Simulation summary

The recoil ejection of Al from the surface of initially clean Al(111) with 10.9 O atoms added per nm² (outward normal kick, Al site with 9 Al-Al and 3 Al-O bonds to the surface, 0.68 Å down from the uppermost atom, 0.83 nm² surface cell at 0 K) was studied in RPBE on r2SCAN geometries (remark: the same calculation in r2SCAN missed its lab check on differences between elements' cohesive energies), where its frozen-atom removal energy (to take neutral Al far away with every atom frozen) equals 6.62 eV.

Within PBEsol on r2SCAN geometries, the recoil ejection of HCl from the surface of reconstructed amorphous SiO$_{2}$ with OH, plus 0.7 HCl per nm² (0 K, 1.45 nm² cell, kick of HCl as one unit along the outward surface normal, not covalently bound, Cl 0.22 Å beneath the topmost atom) (remark: not checked against measurements; a learned potential made the glass) is found to have a frozen-atom removal energy (to take neutral HCl far away with every atom frozen) of 0.54 eV.

The recoil ejection of Cl from the surface of initially bare amorphous HfO2, then modified (added HCl: 0.8 per nm²) (kick along the outward normal to the Cl atom, which has 1 Cl-Hf bond to the surface and is outermost, 1.19 nm² cell at 0 K) was studied in r2SCAN+rVV10 on r2SCAN geometries (remark: not checked against measurements; a learned potential made the glass), where its frozen-atom removal energy (to take neutral Cl far away with every atom frozen) equals 5.59 eV.

The recoil ejection of Br from the surface of clean Ge(100)-p(2×2) (buckled dimers) + 1.6 HBr/nm² (T = 0 K, cell area A = 1.28 nm², outward recoil ⊥ surface, outermost Br bound to 1 surface Ge) was studied in PBEsol on r2SCAN geometries (remark: the same calculation in r2SCAN missed its lab check on differences between elements' cohesive energies), where its frozen-atom removal energy (to take neutral Br far away with every atom frozen) equals 3.46 eV.

Within PBEsol on r2SCAN geometries, the recoil ejection of SiH3 from the surface of H-saturated Si(110) (one H per surface Si) after addition of 9.6 H/nm² (entire SiH$_{3}$ fragment knocked perpendicularly away from the surface, initially held by 1 Si–Si bond with its Si atom 2.44 Å lower than the highest atom, lateral cell area 1.25 nm², 0 K) (remark: the same calculation in r2SCAN missed its lab check on differences between elements' cohesive energies) is found to have a frozen-atom removal energy (to take neutral SiH3 far away with every atom frozen) of 3.39 eV.

Within RPBE on r2SCAN geometries, the recoil ejection of Cu from the surface of initially bare Cu(111), then modified (added H: 18.2 per nm²) (kick along the outward normal to the Cu atom, which has 9 Cu-Cu and 3 Cu-H bonds to the surface and lies 0.85 Å below the highest atom, 0.66 nm² cell at 0 K) (remark: the same calculation in r2SCAN missed its lab check on differences between elements' cohesive energies) is found to have a frozen-atom removal energy (to take neutral Cu far away with every atom frozen) of 4.03 eV.

The recoil ejection of Al(NH2) from the surface of AlN(0001) with 3/4 ML NH$_{2}$ and 1/4 ML NH$_{3}$ on the Al top layer (COM kick to Al(NH$_{2}$) along the outward normal, 3 Al-N bonds to slab, group's Al at depth 2.42 Å from topmost atom, A$_{cell}$ = 1.00 nm², T = 0 K) was studied in r2SCAN+rVV10 on r2SCAN geometries (remark: not checked against measurements), where its frozen-atom removal energy (to take neutral Al(NH2) far away with every atom frozen) equals 10.09 eV.

The recoil ejection of AlF from the surface of initially unterminated α-Al$_{2}$O$_{3}$(0001) carrying O-to-2 F replacements at 7.3 per nm² (AlF kicked as a whole normal to and out of the surface, 1 Al-O and 2 Al-F bonds to the surface, Al lying 0.88 Å below the top atom, 1.37 nm² lateral cell, 0 K) was studied in RPBE on r2SCAN geometries (remark: not checked against measurements), where its frozen-atom removal energy (to take neutral AlF far away with every atom frozen) equals 10.25 eV.

Within r2SCAN+rVV10 on r2SCAN geometries, the recoil ejection of MoO from the surface of monolayer of MoS2, then modified (S replaced by O: 0.7 per nm²) (kick along the outward normal to the group MoO as a whole with ligands that it shared with its neighbours, which has 5 Mo-S and 2 O-Mo bonds to the surface and whose Mo lies 1.63 Å below the highest atom, 1.40 nm² cell at 0 K) (remark: not checked against measurements) is found to have a frozen-atom removal energy (to take neutral MoO far away with every atom frozen) of 15.71 eV.

The recoil ejection of Cl from the surface of initially bare amorphous InGaZnO$_{4}$, then with 3.4 HCl per nm² added (Cl atom 0.01 Å below the topmost atom, with 1 Cl-In bond to the surface, recoil along the outward surface normal, 1.16 nm² cell, 0 K) was studied in PBEsol on r2SCAN geometries (remark: not checked against measurements; a learned potential made the glass), where its frozen-atom removal energy (to take neutral Cl far away with every atom frozen) equals 4.01 eV.

Within RPBE on r2SCAN geometries, the recoil ejection of Al from the surface of clean NiAl(110) surface after addition of 4.3 Cl/nm² (kick along the outward normal to the Al atom, which has 6 Al-Ni, 4 Al-Al and 1 Al-Cl bonds to the surface and lies 1.92 Å below the highest atom, 0.92 nm² cell at 0 K) (remark: not checked against measurements) is found to have a frozen-atom removal energy (to take neutral Al far away with every atom frozen) of 4.86 eV.

The recoil ejection of WH from the surface of initially clean W(110) with 4.7 H atoms added per nm² (WH incl. shared ligands, outward surface-normal kick, 10 W-W, 1 W-H, 2 H-W surface bonds, W 1.11 Å below the top atom, 0.85 nm² cell, 0 K) was studied in PBEsol on r2SCAN geometries (remark: the same calculation in r2SCAN missed its lab check on differences between elements' cohesive energies), where its frozen-atom removal energy (to take neutral WH far away with every atom frozen) equals 11.93 eV.

The recoil ejection of O from the surface of Si$_{0.5}$Ge$_{0.5}$(100)-(2 × 1) with singly H-capped dimer atoms and 6.5 × 10¹⁴ cm⁻² of added O (out-of-plane outward kick to O, surface bonds 1 O-Ge and 1 O-Si, 1.23 Å below the highest atom, 1.22 nm² cell, T 0 K) was studied in RPBE on r2SCAN geometries (remark: not checked against measurements), where its frozen-atom removal energy (to take neutral O far away with every atom frozen) equals 7.34 eV.

Within PBEsol on r2SCAN geometries, the recoil ejection of MoBr from the surface of initially bare Mo(110), then modified (added Br: 1.2 per nm²) (kick along the outward normal to the group MoBr as a whole with ligands that it shared with its neighbours, which has 10 Mo-Mo and 2 Br-Mo bonds to the surface and whose Mo lies 2.09 Å below the highest atom, 0.84 nm² cell at 0 K) (remark: the same calculation in r2SCAN missed its lab check on differences between elements' cohesive energies) is found to have a frozen-atom removal energy (to take neutral MoBr far away with every atom frozen) of 9.89 eV.

The recoil ejection of F from the surface of rearranged form of fluorinated wurtzite ZnO(10-10), with F (F recoil at polar 25° from the outward normal, random open azimuth, F outermost with 2 bonds to surface Zn atoms, 1.34 nm² slab cell, 0 K) was studied in r2SCAN+rVV10 on r2SCAN geometries (remark: not checked against measurements), where its frozen-atom removal energy (to take neutral F far away with every atom frozen) equals 5.59 eV.

Within RPBE on r2SCAN geometries, the recoil ejection of TiO from the surface of initially bare TiN(100), then modified (added O: 8.4 per nm²) (kick along the outward normal to the group TiO as a whole with ligands that it shared with its neighbours, which has 1 Ti-N, 3 Ti-O and 1 O-Ti bonds to the surface and whose Ti lies 0.25 Å below the highest atom, 0.71 nm² cell at 0 K) (remark: not checked against measurements) is found to have a frozen-atom removal energy (to take neutral TiO far away with every atom frozen) of 13.56 eV.

Within PBEsol on r2SCAN geometries, the recoil ejection of O from the surface of initially clean Ru(0001) with 15.9 O atoms added per nm² (momentum imparted along the outward normal to the topmost atom, O, held to the surface by 3 O-Ru bonds, 0.76 nm² surface cell at 0 K) (remark: the same calculation in r2SCAN missed its lab check on differences between elements' cohesive energies) is found to have a frozen-atom removal energy (to take neutral O far away with every atom frozen) of 5.30 eV.

Within RPBE on r2SCAN geometries, the recoil ejection of O from the surface of fluorinated MgO(111), with 13.1 bridging F per nm² (kick along the outward normal to the O atom, which has 6 O-Mg bonds to the surface and lies 2.18 Å below the highest atom, 0.91 nm² cell at 0 K) (remark: not checked against measurements) is found to have a frozen-atom removal energy (to take neutral O far away with every atom frozen) of 9.21 eV.

The recoil ejection of O from the surface of fluorinated ($\bar{1}$11) facet of m-ZrO$_{2}$ carrying 18.0 F per nm² (recoil of an O lying 1.89 Å below the topmost atom (3 O-Zr bonds to the surface) at 25° to the outward normal, random open azimuth, 1.33 nm² supercell at 0 K) was studied in DFT (r2SCAN) (remark: not checked against measurements), where its frozen-atom removal energy (to take neutral O far away with every atom frozen) equals 9.50 eV.